Computed values

compound, symmetry, case, method, remark, O 1s BE shift referenced to the same crystallographic site in the pristine host [eV], O 1s binding energy minus its site-averaged value in the defect-free lattice [eV]
InGaZnO4, "P2/m, No. 10", "(Sn_In–V_Ga) defect complex, Ga and Zn ordered in rows, charge -2, on the In site with 6 O at 2.17 to 2.23 Å, atom: O with 1 Sn at 2.03 Å and 2 In at 2.13 Å, 2.0 Å from the defect", PBEsol ΔSCF on r2SCAN geometries, such values missed their lab check, -1.03, -1.16